Calculated properties

- tetragonal SrTiO3 (space group I4/mcm), vacancy of O next to a vacancy of Ti, charge -1, spin 1/2, on the O site with 4 Sr and 2 Ti at a mean 2.49 Å, about C1 symmetry, nucleus: Sr with 11 O at 2.51 to 2.84 Å, 2.51 Å from the atom with the most spin: DD-PBE0 on HSE06 geometries (remark: this charge is never the stable one; some of the distortion may be the host's own; the isotropic part lacks core polarization) isotropic ⁸⁷Sr hyperfine coupling a 2.56 MHz, axial ⁸⁷Sr hyperfine coupling b (A∥ = a + 2b) -0.19 MHz